DFT results

Crystal  Symmetry  System  Functional  Remark  Ionization potential (IP) [eV]  experiment
titanium cobalt germanide TiCoGe  Pnma  (100) slab, 6.1 Å slab  HSE06  -  3.3  -
C1 Mg1 N2(10-10) slab  R-3m  5.6 Å slab  LDA  doubtful: the cells may differ in a second way, such as a distortion that only some of them made, so their differences needn't come from the stated change  5.5  -
alpha-quartz SiO2  P3221  (0001) surface, 7.3 Å film  LDA  -  8.4  SiO2 (amorphous): ionisation energy 9.4 eV
MgCdS2  P-4m2  (100) surface, 6.1 Å film  HLE17  -  7.3  -
Hf1 S1 Se1  -  neutral Hf-site vacancy (next to 2 S and 4 Se) in a sheet, 36-site supercell  r2SCAN  -  6.3  -
indium gallium telluride InGa2Te3  -  neutral Te-site vacancy (site 6 of 6) in a sheet, 36-site supercell  HSE06  -  5.5  -
strontium sulfide SrS2  C2/c  (010) slab, 11.2 Å slab  r2SCAN+rVV10  -  4.4  -
barium iodide BaI4  P-1  (100) slab, 11.5 Å slab  LDA  -  6.2  -
theta-Al2O3(001) slab  -  10.9 Å slab  PBEsol+D3(BJ)  -  6.6  -
Al1 Ga3 P2 Sb2(11-20) slab  P3m1  6.1 Å slab  r2SCAN  -  5.3  -
francium selenide Fr2Se  Fm-3m  (110) slab, 8.9 Å slab  GAM  -  3.0  -
ordered InTe0.5Se0.5  P63mc  nanosheet, number of layers: 1  r2SCAN+D3(BJ)  doubtful  5.9  -
Hf2 La2 O5 Se2(101) slab  I4/mmm  8.0 Å slab  HSE06  -  4.5  -
I1 Na1 O3(100) slab  Pnma  12.8 Å slab  HSEsol  -  7.9  -
magnesium scandium tin oxide MgSc2SnO6  P-3m1  (10-10) slab, 11.6 Å slab  r2SCAN+D3(BJ)-ATM  -  5.3  -
magnesium cadmium zinc selenide MgCdZnSe3  Imm2  (010) slab, 4.2 Å slab  SCAN+rVV10  -  6.2  -